amorphous SiO2 with 4.1 OH per nm², bis(cyclopentadienyl)nickel adsorbed on a full inhibitor layer of (dimethylamino)trimethylsilane (bound by SiMe3(NMe2) + H* → SiC3H9* + C2H7N; 2.8 per nm²), less one molecule per cell,, 1.45 nm² cell by optB88-vdW//r2SCAN+rVV10 (remark: not checked against measurements; one patch of a glass that a learned potential made; the slab has a lower form) → molecular adsorption energy (negative if bound) -0.90 eV
non-crystalline Al₂O₃ with 7.2 surface OH groups per square nanometer, MoCl5 adsorbed on a full inhibitor layer of pinacolborane (bound by HBpin + H* → BC6H12O2* + H2; 2.7 per nm²), less one molecule per cell,, supercell area of 1.11 nm² by HSE06-D3(BJ)//r2SCAN+rVV10 (remark: not checked against measurements; includes a rearrangement of the surface; one patch of a glass that a learned potential made; the slab has a lower form) → molecular adsorption energy (negative if bound) -1.47 eV
amorphous WO3 with 4.1 OH per nm² (a model of tungsten's native oxide), carrying the product of O-H* + Ru(cymene)(chd) → O-Ru(chd)(cymene·H)*, H2 adsorbed, supercell area of 1.46 nm² by r2SCAN+rVV10 (remark: not checked against measurements; one patch of a glass that a learned potential made) → molecular adsorption energy (negative if bound) -0.06 eV
non-crystalline HfO₂ with 6.7 surface OH groups per square nanometer, trimethylgallium adsorbed on a full inhibitor layer of aniline (bound by aniline + OH* → C6H6N* + H2O; 4.2 per nm²), supercell area of 1.19 nm² by HSE06-D3(BJ)//r2SCAN+rVV10 (remark: not checked against measurements; one patch of a glass that a learned potential made) → molecular adsorption energy (negative if bound) -0.58 eV
bare tungsten(110), pentakis(dimethylamido)tantalum adsorbed on a full inhibitor layer of butanethiol (bound by BuSH → C4H9S* + ½ H2; 6.1 per nm²), supercell area of 1.48 nm² by optB88-vdW//r2SCAN+rVV10 (remark: not checked against measurements) → molecular adsorption energy (negative if bound) -0.75 eV
bare copper(111), (cyclopentadienyl)tris(dimethylamido)hafnium adsorbed on a full inhibitor layer of octylphosphonic acid (bound by OctPO3H2 → PC8H18O3* + ½ H2; 5.4 per nm²), less one molecule per cell,, supercell area of 1.48 nm² by optB88-vdW//r2SCAN+rVV10 (remark: not checked against measurements; the reference layer relaxed to a lower form) → molecular adsorption energy (negative if bound) -0.82 eV
bare ruthenium(0001), tris(acetylacetonato)ruthenium adsorbed on a full inhibitor layer of bis(dimethylamino)dimethylsilane (bound by SiMe2(NMe2)2 → SiC6H17N2* + ½ H2; 1.9 per nm²), supercell area of 1.57 nm² by optB88-vdW//r2SCAN+rVV10 (remark: not checked against measurements) → molecular adsorption energy (negative if bound) -1.43 eV
Mo(110)-(2×1)-O (0.5 ML, threefold hollow sites), bis(ethylcyclopentadienyl)ruthenium adsorbed on a full inhibitor layer of (dimethylamino)trimethylsilane (bound by SiMe3(NMe2) → SiC3H9* + C2H6N*; 1.1 per nm²), less one molecule per cell,, supercell area of 1.82 nm² by r2SCAN+rVV10 (remark: not checked against measurements) → molecular adsorption energy (negative if bound) -1.12 eV
clean (100) surface of TiN, H2 adsorbed on a full inhibitor layer of 1-hexyne (bound by BuCCH → C6H9* + ½ H2; 5.6 per nm²), supercell area of 1.78 nm² by r2SCAN+rVV10 (remark: this method missed its lab check on layers' densities and losses) → molecular adsorption energy (negative if bound) -0.34 eV
wurtzite CoO(0001) with 5.7 bridging OH per nm² (a model of native cobalt oxide), HfCl4 adsorbed on a full inhibitor layer of butylphosphonic acid (bound by BuPO3H2 → PC4H10O3* + H*; 2.8 per nm²), supercell area of 1.40 nm² by rev-vdW-DF2//r2SCAN+rVV10 (remark: not checked against measurements; it binds more strongly between the inhibitors; this method nearly closes the oxide's gap) → molecular adsorption energy (negative if bound) -1.31 eV
bare cubic TaN(100), distorted, bis(ethylcyclopentadienyl)ruthenium adsorbed, 1.54 nm² cell by RPBE//r2SCAN+rVV10 (remark: not checked against measurements; a structure isn't fully relaxed; its electronic state is in doubt; the ideal slab's distortion is peculiar to this cell) → molecular adsorption energy (negative if bound) 0.56 eV
amorphous Si₃N₄, surface groups: 4.3 NH₂/nm² + 4.3 NH/nm², HfCl4 adsorbed on a full inhibitor layer of (3-aminopropyl)triethoxysilane (bound by APTES → SiC9H22NO3* + H*; 1.7 per nm²), less one molecule per cell,, supercell area of 1.16 nm² by rev-vdW-DF2//r2SCAN+rVV10 (remark: not checked against measurements; one patch of a glass that a learned potential made; the slab has a lower form) → molecular adsorption energy (negative if bound) -2.10 eV
clean (100) surface of TiC, bis(cyclopentadienyl)ruthenium adsorbed, supercell area of 1.21 nm² by RPBE//r2SCAN+rVV10 (remark: not checked against measurements) → molecular adsorption energy (negative if bound) 0.28 eV
clean (110) surface of RuO₂, HfCl4 adsorbed on a full inhibitor layer of aniline (bound by aniline → C6H6N* + H*; 1.7 per nm²), supercell area of 1.18 nm² by rev-vdW-DF2//r2SCAN+rVV10 (remark: not checked against measurements; its electronic state is in doubt; r2SCAN+rVV10's magnetism here may be an artefact) → molecular adsorption energy (negative if bound) -2.55 eV